Relaxed structures from a DFT study of these cases:
- an N dangling bond (backed by two Al and one Ga) with S in place of the N near the interface of SiO2 on the polar faces of Al0.25Ga0.75N
- an N dangling bond (backed by two Al and one Ga) near the interface of SiO2 on the polar faces of Al0.25Ga0.75N

They can include metastable forms and reference structures, such as a clean host or a free molecule. Learned potentials proposed many of the starting structures, and made any amorphous part.

A periodic cell (Al20Ga59H5N74O73SSi33), relaxed in r2SCAN:
265
Lattice="11.4786 0 0 -0.4415 11.4701 0 0.8757 -0.6175 24.9292" pbc="T T T"
S 10.737 9.528 0.4
N 8.465 7.139 0.493
N 2.374 8.806 0.457
N 4.594 11.064 0.616
N 9.413 4.166 0.689
N 3.305 5.698 0.743
N 0.195 6.386 0.718
N 5.441 7.915 0.704
N 1.054 3.36 0.848
N 6.239 4.882 0.751
N 7.749 10.351 0.824
N 1.914 0.419 0.854
N 10.359 1.153 0.906
N 7.223 1.911 0.869
N 4.15 2.696 0.981
Ga 4.131 9.281 1.242
Ga 6.768 0.096 1.343
Ga 3.753 0.861 1.348
Ga 11.178 4.652 1.346
Ga 8.017 5.388 1.26
Ga 1.938 7.022 1.281
Ga 10.257 7.545 1.259
Ga 7.236 8.52 1.3
Al 1.212 10.076 1.299
Al 0.596 1.628 1.442
Ga 9.009 2.411 1.399
Ga 2.793 3.961 1.446
Al 5.029 6.162 1.392
Ga 5.917 3.171 1.516
Al 9.386 10.941 1.469
N 10.279 7.692 3.222
N 4.123 9.22 3.242
N 1.13 9.98 3.203
N 6.777 0.088 3.303
N 3.731 0.853 3.311
N 0.63 1.631 3.312
N 8.98 2.402 3.349
N 11.181 4.673 3.293
N 8.04 5.442 3.252
N 5.017 6.211 3.293
N 1.984 7.006 3.271
N 7.172 8.483 3.257
N 9.44 10.799 3.319
N 5.918 3.203 3.428
N 2.813 3.99 3.378
Ga 10.791 9.492 3.828
Ga 1.954 0.328 3.894
Ga 10.333 1.13 3.942
Ga 9.399 4.205 3.932
Al 6.328 4.971 3.937
Al 3.272 5.742 3.921
Ga 0.18 6.463 3.888
Ga 8.514 7.215 3.906
Al 5.439 7.981 3.876
Al 2.4 8.749 3.9
Ga 7.655 10.269 3.928
Ga 4.582 11.017 3.933
Ga 7.218 1.869 3.975
Ga 4.131 2.653 3.964
Ga 1.039 3.42 3.955
N 1.944 0.337 5.834
N 6.335 4.97 5.83
N 3.243 5.752 5.823
N 5.426 8.023 5.789
N 2.415 8.734 5.822
N 10.785 9.507 5.79
N 10.329 1.11 5.872
N 7.201 1.835 5.911
N 4.124 2.646 5.901
N 1.003 3.436 5.886
N 9.451 4.211 5.879
N 0.197 6.444 5.859
N 8.531 7.243 5.857
N 7.63 10.306 5.882
N 4.608 11.005 5.897
Al 1.937 6.978 6.432
Ga 9.444 10.773 6.446
Al 6.774 0.085 6.495
Ga 3.708 0.836 6.489
Ga 0.625 1.618 6.487
Ga 8.99 2.395 6.466
Ga 5.908 3.184 6.499
Ga 2.788 3.956 6.466
Al 11.192 4.691 6.462
Ga 8.09 5.46 6.527
Ga 5.021 6.244 6.514
Ga 10.315 7.742 6.458
Ga 7.185 8.503 6.508
Al 4.152 9.251 6.462
Ga 1.061 10.025 6.458
N 11.193 4.665 8.346
N 1.939 6.958 8.332
N 6.771 0.104 8.389
N 3.681 0.882 8.443
N 0.66 1.574 8.427
N 8.988 2.381 8.384
N 2.819 3.917 8.4
N 10.29 7.771 8.408
N 4.189 9.228 8.375
N 1.076 10.091 8.425
N 9.452 10.762 8.385
N 5.876 3.225 8.453
N 8.047 5.441 8.479
N 5.07 6.244 8.508
N 7.144 8.478 8.471
Al 4.125 2.673 8.948
Ga 0.128 6.462 8.949
Ga 2.389 8.757 8.925
Ga 10.32 1.097 8.982
Ga 7.218 1.906 9.031
Ga 1.041 3.389 9.048
Ga 9.428 4.162 9.029
Ga 3.283 5.682 9.042
Ga 7.672 10.279 9.007
Ga 4.571 11.04 9.036
Al 1.967 0.365 9.059
Al 6.33 4.949 9.143
Ga 8.529 7.238 9.11
Ga 10.79 9.534 9.084
Al 5.432 8.005 9.16
N 4.094 2.727 10.783
N 10.311 1.115 10.886
N 9.443 4.1 10.939
N 0.163 6.487 10.873
N 2.371 8.684 10.861
N 7.706 10.287 10.924
N 2.002 0.387 11.008
N 7.265 1.913 10.981
N 1.001 3.307 10.992
N 3.212 5.72 11.027
N 8.549 7.24 11.05
N 4.542 11.021 11.024
N 6.324 4.93 11.104
N 10.84 9.576 11.084
Al 1.884 6.952 11.197
N 5.353 8.077 11.152
Ga 6.804 0.109 11.524
Ga 3.815 1.002 11.519
Ga 11.207 4.671 11.531
Ga 9.445 10.827 11.547
Al 0.56 1.536 11.57
Al 9.03 2.365 11.564
Ga 5.829 3.079 11.581
Ga 1.191 10.049 11.593
Ga 2.758 3.889 11.66
Ga 8.17 5.405 11.666
Ga 7.23 8.535 11.688
Al 3.953 9.334 11.662
Ga 4.983 6.213 11.808
Ga 10.342 7.738 11.752
O 5.077 1.961 13.026
O 2.663 9.756 13.108
O 11.722 0.951 13.189
H 2.807 3.781 13.178
O 6.955 -0.074 13.293
O 9.314 2.124 13.256
O 11.395 5.142 13.269
H 10.548 7.854 13.265
O 8.698 5.256 13.382
O 7.542 8.903 13.456
O 4.986 6.04 13.635
O 9.099 11.027 13.739
Si 10.303 1.075 13.966
Si 7.514 10.398 14.04
Si 10.087 5.236 14.194
Si 5.207 2.267 14.635
O 3.258 7.697 14.612
Si 2.995 9.283 14.68
O 6.379 3.414 14.754
O 4.394 10.042 14.892
Si 4.126 6.359 14.962
O 3.727 2.707 15.123
O 10.152 3.995 15.221
O 2.986 5.225 15.233
O 10.096 6.548 15.181
O 10.624 1.45 15.503
O 5.62 1.014 15.554
O 6.927 10.464 15.557
O 1.149 3.229 15.673
Si 2.685 3.737 15.804
O 1.878 9.557 15.815
Si 5.381 10.911 15.838
O 7.743 5.591 15.884
Si 11.063 2.948 16.012
Si 7.114 4.076 16.054
O 5.019 6.588 16.337
Si 8.938 6.668 16.286
O 8.627 8.266 16.516
O 10.899 9.677 16.63
O 8.126 3.009 16.729
O 5.908 4.269 17.126
Si 0.943 9.394 17.151
Si 9.458 9.399 17.346
O 4.893 10.56 17.326
O 2.985 3.756 17.369
O 10.615 3.063 17.577
O 8.588 10.744 17.625
Si 5.562 5.758 17.662
O 9.447 6.176 17.745
O 1.018 7.917 17.863
Si 9.056 2.965 18.07
O 1.42 10.516 18.242
O 6.893 6.273 18.489
Si 3.095 4.593 18.725
O 4.358 5.615 18.721
O 9.87 8.92 18.843
Si 5.359 -0.454 18.875
O 8.872 1.587 18.87
O 1.778 5.517 18.906
Si 8.405 5.774 18.921
Si 8.455 0.039 18.959
O 4.461 0.891 19.06
O 8.555 4.16 19.058
O 6.879 -0.053 19.169
Si 1.347 7.046 19.22
O 4.442 9.723 19.743
Si 1.684 -0.412 19.779
O 3.324 3.419 19.796
O 2.605 7.782 19.907
O 2.114 1.13 20.01
Si 3.582 1.846 20.056
O 11.562 6.883 20.248
Si 9.94 9.84 20.191
O 11.182 10.862 20.194
O 8.885 6.483 20.285
O 8.64 10.781 20.266
Si 3.277 9.049 20.654
O 2.134 10.186 20.802
Si 10.174 7.115 21.044
O 10.018 8.702 21.314
O 4.415 1.928 21.434
O 5.682 -0.275 22.125
O 3.714 8.518 22.122
Si 5.259 1.202 22.581
O 10.097 6.464 22.559
O 1.67 7.285 23.23
O 6.11 8.635 23.207
O 6.507 1.936 23.321
O 5.363 4.165 23.253
O 11.491 4.312 23.281
O 10.217 1.955 23.37
O 8.796 4.141 23.398
O 2.769 4.647 23.37
O 7.39 6.255 23.386
O 10.193 10.457 23.407
O 1.547 0.802 23.489
Si 2.837 8.338 23.499
O 8.104 -0.556 23.594
O 4.675 6.587 23.566
O 8.717 8.33 23.595
O 2.34 9.894 23.59
Ga 5.937 10.371 23.556
O 4.115 0.842 23.743
Ga 7.041 3.707 23.724
Ga 1.232 5.572 23.685
Si 8.951 6.74 23.673
Ga 11.268 0.595 23.84
Si 10.226 3.49 23.796
Si 4.214 5.044 23.872
Si 6.148 7.223 23.858
Si 2.789 -0.033 24.016
Si 8.814 9.886 23.955
H 8.05 1.263 24.772
H 1.971 2.753 24.752
H 5.085 2.109 24.895

A periodic cell (Al20Ga59H5N74O73SSi33, charge +1, net moment 1 μB), relaxed in r2SCAN:
265
Lattice="11.4786 0 0 -0.4415 11.4701 0 0.8757 -0.6175 24.9292" pbc="T T T"
S 10.733 9.527 0.406
N 8.466 7.131 0.491
N 2.375 8.808 0.45
N 4.603 11.063 0.61
N 9.416 4.163 0.689
N 6.242 4.88 0.749
N 3.307 5.698 0.74
N 0.197 6.385 0.714
N 5.443 7.912 0.699
N 1.057 3.359 0.848
N 7.748 10.347 0.825
N 1.918 0.421 0.852
N 10.362 1.153 0.908
N 7.227 1.907 0.868
N 4.152 2.696 0.974
Ga 4.136 9.279 1.237
Ga 6.771 0.095 1.35
Ga 3.758 0.861 1.342
Ga 11.181 4.65 1.344
Ga 8.019 5.382 1.262
Ga 1.94 7.021 1.277
Ga 10.255 7.532 1.255
Ga 7.238 8.513 1.298
Al 1.22 10.079 1.295
Al 0.6 1.629 1.443
Ga 9.011 2.41 1.402
Ga 2.795 3.961 1.445
Al 5.031 6.16 1.39
Ga 5.919 3.169 1.512
Al 9.383 10.945 1.473
N 10.282 7.693 3.218
N 4.126 9.22 3.238
N 1.131 9.98 3.199
N 6.78 0.087 3.306
N 3.735 0.852 3.307
N 0.633 1.631 3.314
N 11.184 4.674 3.292
N 8.043 5.44 3.254
N 5.02 6.211 3.291
N 1.986 7.006 3.268
N 7.175 8.482 3.257
N 9.442 10.799 3.322
N 8.983 2.402 3.351
N 5.921 3.201 3.425
N 2.817 3.989 3.377
Ga 10.794 9.492 3.827
Ga 1.958 0.328 3.891
Ga 10.336 1.13 3.943
Ga 9.403 4.205 3.931
Al 6.33 4.969 3.934
Al 3.276 5.741 3.918
Ga 0.185 6.464 3.884
Ga 8.517 7.214 3.904
Al 5.441 7.98 3.874
Al 2.403 8.749 3.896
Ga 7.657 10.267 3.929
Ga 4.584 11.016 3.931
Ga 7.221 1.869 3.975
Ga 4.135 2.651 3.961
Ga 1.042 3.42 3.954
N 1.947 0.337 5.834
N 6.338 4.97 5.83
N 3.245 5.753 5.822
N 5.429 8.023 5.788
N 2.417 8.735 5.821
N 10.788 9.508 5.791
N 10.331 1.11 5.875
N 7.205 1.835 5.913
N 4.127 2.646 5.9
N 1.006 3.437 5.887
N 9.455 4.211 5.882
N 0.2 6.446 5.859
N 8.536 7.243 5.857
N 7.634 10.305 5.884
N 4.611 11.005 5.897
Al 1.941 6.98 6.429
Ga 9.447 10.772 6.446
Al 6.777 0.084 6.493
Ga 3.711 0.836 6.487
Ga 0.629 1.618 6.485
Ga 8.992 2.395 6.465
Ga 5.911 3.183 6.496
Ga 2.793 3.956 6.461
Al 11.196 4.693 6.46
Ga 8.093 5.459 6.522
Ga 5.023 6.245 6.51
Ga 10.319 7.743 6.456
Ga 7.187 8.502 6.505
Al 4.155 9.252 6.46
Ga 1.065 10.026 6.457
N 11.196 4.668 8.349
N 1.942 6.96 8.333
N 6.775 0.104 8.39
N 3.685 0.883 8.443
N 0.663 1.574 8.428
N 8.992 2.382 8.387
N 2.821 3.918 8.4
N 10.293 7.774 8.412
N 4.192 9.229 8.375
N 1.079 10.093 8.426
N 9.456 10.763 8.388
N 5.879 3.224 8.452
N 8.05 5.442 8.479
N 5.073 6.244 8.507
N 7.148 8.478 8.473
Al 4.129 2.672 8.945
Ga 0.134 6.464 8.946
Ga 2.394 8.761 8.926
Ga 10.324 1.097 8.983
Ga 7.221 1.905 9.03
Ga 1.046 3.387 9.039
Ga 9.43 4.164 9.023
Ga 3.287 5.684 9.036
Ga 7.677 10.28 9.008
Ga 4.573 11.04 9.035
Al 1.972 0.366 9.06
Al 6.331 4.948 9.137
Ga 8.532 7.24 9.104
Ga 10.797 9.538 9.087
Al 5.434 8.006 9.159
N 4.092 2.732 10.784
N 10.311 1.116 10.888
N 9.451 4.099 10.941
N 0.164 6.495 10.876
N 2.374 8.689 10.861
N 7.71 10.288 10.925
N 2.005 0.393 11.01
N 7.266 1.914 10.981
N 0.997 3.309 10.989
N 3.213 5.721 11.026
N 4.543 11.023 11.023
N 6.327 4.929 11.101
N 8.55 7.243 11.051
N 10.845 9.583 11.095
Al 1.889 6.959 11.198
N 5.355 8.078 11.153
Ga 6.803 0.11 11.524
Ga 3.818 1.004 11.528
Ga 11.215 4.677 11.526
Al 0.562 1.535 11.574
Al 9.028 2.361 11.572
Ga 5.831 3.079 11.582
Ga 2.761 3.895 11.646
Ga 1.201 10.057 11.608
Ga 9.443 10.83 11.565
Ga 8.159 5.413 11.657
Ga 10.343 7.744 11.742
Ga 7.225 8.542 11.692
Al 3.954 9.339 11.665
Ga 4.984 6.218 11.81
O 5.075 1.952 13.017
O 2.655 9.769 13.105
O 11.724 0.95 13.19
H 2.769 3.781 13.172
O 6.96 -0.073 13.291
O 9.322 2.13 13.261
O 11.4 5.14 13.266
H 10.523 7.858 13.266
O 8.715 5.221 13.367
O 7.548 8.905 13.457
O 4.991 6.026 13.631
O 9.101 11.03 13.736
Si 10.308 1.077 13.972
Si 7.514 10.4 14.045
Si 10.102 5.227 14.203
Si 5.204 2.261 14.63
O 3.26 7.694 14.576
O 6.382 3.403 14.742
Si 2.994 9.279 14.674
O 4.398 10.033 14.878
Si 4.122 6.357 14.953
O 3.723 2.714 15.099
O 10.165 3.999 15.234
O 2.977 5.226 15.217
O 10.084 6.557 15.157
O 10.627 1.45 15.508
O 5.605 1.008 15.55
O 6.923 10.466 15.557
O 1.152 3.225 15.68
Si 2.687 3.74 15.801
O 7.743 5.589 15.847
O 1.883 9.544 15.813
Si 5.372 10.905 15.835
Si 11.071 2.943 16.027
Si 7.113 4.073 16.042
O 5.009 6.591 16.328
Si 8.926 6.672 16.274
O 8.625 8.268 16.502
O 10.903 9.666 16.622
O 8.13 3.015 16.72
O 5.907 4.276 17.109
Si 0.946 9.387 17.15
Si 9.46 9.397 17.339
O 4.876 10.547 17.318
O 3.003 3.761 17.361
O 10.614 3.06 17.585
O 8.595 10.745 17.615
Si 5.559 5.762 17.653
O 9.443 6.168 17.724
O 1.025 7.911 17.863
Si 9.05 2.964 18.069
O 1.42 10.511 18.237
O 6.897 6.278 18.466
Si 3.101 4.592 18.722
O 4.364 5.615 18.72
O 9.867 8.912 18.835
Si 5.354 -0.461 18.867
Si 8.453 0.035 18.948
O 8.861 1.585 18.864
O 1.783 5.513 18.903
Si 8.404 5.774 18.91
O 6.877 -0.064 19.149
O 4.46 0.886 19.053
O 8.549 4.162 19.053
Si 1.351 7.041 19.221
O 4.441 9.722 19.747
Si 1.679 -0.416 19.773
O 3.328 3.414 19.79
O 2.607 7.774 19.917
O 2.109 1.127 20.002
Si 3.577 1.84 20.044
O 11.564 6.881 20.246
Si 9.935 9.835 20.182
O 11.178 10.855 20.188
O 8.887 6.485 20.272
O 8.636 10.777 20.256
Si 3.274 9.048 20.653
O 2.13 10.184 20.799
Si 10.174 7.114 21.036
O 10.013 8.7 21.31
O 4.405 1.916 21.428
O 5.716 -0.269 22.119
O 3.712 8.531 22.131
Si 5.258 1.204 22.571
O 10.099 6.457 22.55
O 1.663 7.286 23.232
O 6.114 8.633 23.204
O 6.506 1.942 23.309
O 5.361 4.148 23.256
O 11.498 4.299 23.281
O 10.206 1.946 23.375
O 8.804 4.146 23.397
O 2.771 4.645 23.365
O 7.391 6.245 23.383
O 10.213 10.442 23.433
O 1.55 0.814 23.492
Si 2.827 8.344 23.501
O 8.126 -0.566 23.571
O 4.686 6.576 23.554
O 8.722 8.316 23.599
O 2.307 9.892 23.592
Ga 5.951 10.369 23.558
O 4.127 0.816 23.734
Ga 7.05 3.721 23.721
Ga 1.232 5.566 23.677
Si 8.955 6.723 23.667
Ga 11.274 0.599 23.845
Si 10.23 3.484 23.796
Si 4.214 5.04 23.869
Si 6.152 7.218 23.853
Si 2.785 -0.034 24.013
Si 8.821 9.868 23.961
H 8.061 1.261 24.771
H 1.973 2.752 24.751
H 5.086 2.112 24.889

A periodic cell (Al20Ga59H5N74O73SSi33, charge +2), relaxed in r2SCAN:
265
Lattice="11.4786 0 0 -0.4415 11.4701 0 0.8757 -0.6175 24.9292" pbc="T T T"
N 2.373 8.806 0.449
S 10.729 9.521 0.414
N 8.463 7.123 0.492
N 4.604 11.062 0.607
N 9.414 4.159 0.692
N 6.239 4.877 0.749
N 3.305 5.696 0.738
N 0.195 6.382 0.712
N 5.441 7.91 0.697
N 1.056 3.357 0.848
N 7.744 10.342 0.828
N 1.917 0.42 0.852
N 10.36 1.151 0.912
N 7.225 1.903 0.869
N 4.149 2.694 0.972
Ga 4.137 9.278 1.234
Ga 3.757 0.86 1.339
Ga 11.18 4.644 1.341
Ga 8.016 5.377 1.263
Ga 1.939 7.019 1.275
Ga 10.248 7.519 1.252
Ga 7.235 8.506 1.297
Al 1.223 10.08 1.294
Ga 6.768 0.092 1.353
Al 0.599 1.627 1.443
Ga 9.009 2.407 1.403
Ga 2.794 3.96 1.443
Al 5.028 6.158 1.389
Ga 5.916 3.166 1.509
Al 9.376 10.946 1.475
N 10.281 7.692 3.217
N 4.123 9.219 3.237
N 1.127 9.979 3.199
N 6.778 0.084 3.309
N 3.733 0.85 3.305
N 0.631 1.629 3.316
N 11.183 4.675 3.293
N 8.042 5.438 3.256
N 5.018 6.209 3.291
N 1.984 7.005 3.268
N 7.172 8.479 3.257
N 9.441 10.796 3.325
N 8.982 2.4 3.355
N 5.919 3.199 3.424
N 2.816 3.987 3.377
Ga 10.793 9.491 3.828
Ga 1.958 0.327 3.89
Ga 10.335 1.128 3.944
Ga 9.402 4.203 3.93
Al 6.327 4.967 3.934
Al 3.274 5.74 3.917
Ga 0.186 6.463 3.882
Ga 8.513 7.212 3.902
Al 5.438 7.978 3.873
Al 2.402 8.747 3.894
Ga 7.655 10.263 3.929
Ga 4.581 11.014 3.931
Ga 7.218 1.867 3.975
Ga 4.133 2.649 3.959
Ga 1.043 3.419 3.952
N 1.944 0.337 5.835
N 6.334 4.969 5.831
N 3.242 5.754 5.823
N 5.426 8.023 5.789
N 2.413 8.736 5.822
N 10.785 9.508 5.793
N 10.329 1.108 5.878
N 7.201 1.834 5.914
N 4.123 2.646 5.9
N 1.004 3.437 5.888
N 9.453 4.21 5.884
N 0.196 6.448 5.859
N 8.534 7.243 5.859
N 7.632 10.304 5.886
N 4.607 11.005 5.897
Al 1.939 6.981 6.428
Ga 9.444 10.771 6.447
Al 6.773 0.083 6.493
Ga 3.709 0.837 6.487
Ga 0.626 1.619 6.484
Ga 8.988 2.393 6.464
Ga 5.907 3.182 6.495
Ga 2.792 3.957 6.459
Al 11.194 4.694 6.458
Ga 8.089 5.458 6.52
Ga 5.02 6.245 6.509
Ga 10.316 7.744 6.456
Ga 7.183 8.501 6.504
Al 4.151 9.252 6.461
Ga 1.062 10.026 6.459
N 1.936 6.963 8.336
N 6.771 0.104 8.392
N 3.68 0.886 8.444
N 0.658 1.577 8.429
N 8.987 2.383 8.387
N 2.816 3.921 8.401
N 11.194 4.673 8.35
N 10.288 7.778 8.416
N 4.187 9.231 8.377
N 1.073 10.095 8.43
N 9.452 10.764 8.391
N 5.874 3.225 8.452
N 8.046 5.445 8.478
N 5.068 6.246 8.508
N 7.144 8.48 8.475
Al 4.126 2.672 8.944
Ga 0.132 6.467 8.945
Ga 2.389 8.764 8.932
Ga 10.321 1.097 8.986
Ga 7.216 1.906 9.03
Ga 1.043 3.388 9.036
Ga 9.426 4.164 9.021
Ga 3.283 5.688 9.036
Ga 7.673 10.282 9.012
Ga 4.567 11.041 9.037
Al 1.969 0.368 9.064
Al 6.325 4.949 9.137
Ga 8.527 7.24 9.102
Ga 10.795 9.542 9.093
Al 5.427 8.008 9.162
N 4.081 2.74 10.787
N 10.304 1.119 10.889
N 9.445 4.104 10.936
N 0.152 6.507 10.88
N 2.367 8.694 10.866
N 7.705 10.292 10.929
N 2 0.4 11.012
N 7.259 1.918 10.979
N 0.986 3.316 10.989
N 3.204 5.726 11.028
N 4.536 11.028 11.023
N 6.32 4.932 11.1
N 8.539 7.25 11.052
N 10.839 9.591 11.11
Al 1.882 6.968 11.208
N 5.348 8.082 11.155
Ga 6.792 0.114 11.525
Ga 3.813 1.009 11.538
Ga 11.202 4.683 11.528
Al 0.555 1.539 11.576
Al 9.019 2.367 11.574
Ga 5.825 3.084 11.587
Ga 2.753 3.904 11.634
Ga 1.201 10.067 11.625
Ga 9.431 10.838 11.585
Ga 8.149 5.413 11.661
Ga 10.328 7.75 11.732
Ga 7.213 8.548 11.698
Al 3.947 9.345 11.671
Ga 4.979 6.224 11.814
O 5.067 1.952 13.011
O 2.64 9.789 13.104
O 11.715 0.951 13.19
H 2.728 3.787 13.169
O 6.954 -0.064 13.29
O 9.318 2.141 13.261
O 11.393 5.152 13.263
H 10.472 7.868 13.271
O 8.708 5.232 13.364
O 7.543 8.916 13.459
O 4.985 6.022 13.629
O 9.093 11.04 13.733
Si 10.301 1.088 13.976
Si 7.505 10.412 14.052
Si 10.093 5.234 14.201
O 3.254 7.702 14.545
Si 5.193 2.269 14.627
O 6.374 3.406 14.734
Si 2.987 9.286 14.673
Si 4.11 6.366 14.946
O 4.394 10.035 14.868
O 3.707 2.731 15.075
O 10.08 6.569 15.15
O 10.159 4.01 15.233
O 2.959 5.237 15.2
O 5.582 1.014 15.548
O 10.62 1.462 15.509
O 6.911 10.481 15.561
O 1.143 3.236 15.68
Si 2.676 3.752 15.796
O 7.737 5.599 15.836
O 1.882 9.543 15.816
Si 5.356 10.911 15.836
Si 11.063 2.954 16.033
Si 7.104 4.083 16.034
O 4.99 6.601 16.323
Si 8.916 6.683 16.27
O 8.621 8.279 16.492
O 10.903 9.667 16.62
O 8.122 3.025 16.712
O 5.897 4.289 17.096
Si 0.943 9.387 17.153
Si 9.459 9.404 17.336
O 4.856 10.547 17.314
O 3.008 3.777 17.351
O 10.602 3.073 17.587
Si 5.55 5.774 17.647
O 8.598 10.754 17.608
O 9.435 6.177 17.717
O 1.023 7.91 17.863
Si 9.036 2.972 18.066
O 1.416 10.51 18.241
O 6.889 6.293 18.453
Si 3.099 4.599 18.72
O 4.36 5.624 18.72
O 9.861 8.915 18.832
Si 5.347 -0.462 18.864
Si 8.448 0.04 18.941
O 8.846 1.593 18.858
O 1.778 5.514 18.906
Si 8.394 5.783 18.903
O 8.532 4.171 19.047
O 6.872 -0.069 19.136
O 4.454 0.885 19.054
Si 1.345 7.042 19.222
Si 1.674 -0.414 19.776
O 3.326 3.415 19.781
O 4.439 9.722 19.75
O 2.599 7.776 19.924
O 2.1 1.131 19.999
Si 3.569 1.841 20.038
O 11.557 6.887 20.246
Si 9.927 9.837 20.179
O 11.175 10.851 20.196
O 8.878 6.489 20.268
O 8.632 10.785 20.251
Si 3.268 9.052 20.651
O 2.131 10.193 20.805
Si 10.165 7.118 21.031
O 9.995 8.704 21.311
O 4.392 1.914 21.428
O 5.73 -0.262 22.116
O 3.707 8.535 22.135
O 10.097 6.455 22.546
Si 5.251 1.206 22.565
O 1.657 7.285 23.238
O 6.108 8.632 23.202
O 6.498 1.948 23.306
O 5.359 4.145 23.254
O 11.499 4.286 23.285
O 10.192 1.936 23.383
O 8.807 4.151 23.4
O 2.769 4.642 23.363
O 7.386 6.236 23.381
O 1.546 0.819 23.498
O 4.685 6.572 23.55
Si 2.822 8.346 23.504
O 10.226 10.423 23.46
O 8.137 -0.574 23.56
O 8.713 8.303 23.607
O 2.288 9.889 23.597
Ga 5.957 10.37 23.557
O 4.128 0.803 23.73
Ga 7.051 3.731 23.718
Ga 1.229 5.558 23.669
Si 8.953 6.708 23.663
Ga 11.271 0.597 23.845
Si 10.227 3.477 23.798
Si 6.151 7.215 23.85
Si 4.211 5.038 23.868
Si 2.78 -0.036 24.012
Si 8.82 9.854 23.967
H 8.065 1.257 24.772
H 1.971 2.748 24.752
H 5.084 2.112 24.886
